calcium hexafluoroplumbate(IV) in Fm-3m / HISS / theoretical direct gap Eg,dir: 7.108 eV
GaPOS3 in P1 / DFT (PBEsol) / volume per atom: 20.5 A^3/atom
HfZrPt2Ga4 in Amm2, at 12 GPa / DFT (PBEsol) / lowest optical-branch frequency at the BZ center (negative for an imaginary mode): 86.15 cm-1
NbMo3 in P4/mmm / PET-OMAD-S (machine-learned potential) (remark: without LO-TO splitting) / highest-frequency Γ mode without LO–TO splitting: 261 cm-1
alpha-trigermanium tetranitride, +1.2% uniaxial strain along [11-20] / DFT (PBEsol) / elastic strain energy: 1.312 meV per atom / stress along the uniaxial loading direction (positive for tension): 2.822 GPa
Cs2CaTe2 in Ibam / DFT-LDA (remark: doubtful: it includes the strain energy of another functional's geometry) / formation energy per atom: -1.25 eV atom⁻¹
Hf2RuCu in Fm-3m / PET-OMat-S (machine-learned potential) / volume per atom: 17.1 A^3/atom
Rb2LiLuF6 in Fm-3m / DFT (PBEsol) / Hill shear modulus: 19.53 GPa / E_VRH: 50.91 GPa / C11: 58.82 GPa / C12: 35.35 GPa / C44: 27.48 GPa